Simulation summary

When the second intermediate in Hf–O bond cleavage of HfF3-OHf(OH)3 (HfO2 cluster model) by H3PO4 in water (3 further explicit waters, etchant at 1 mol/L, a path on which the metal first binds the new group; at this point: with the bond whole and a new group other than water on the metal) is calculated with ωB97M-V/SMD//B3LYP-D4, the Hf-O Wiberg bond order (bond to the leaving group) is 0.46, the intrinsic atomic orbital charge on the central Hf is 1.87 e and the intrinsic atomic orbital charge on the leaving O is -0.81 e.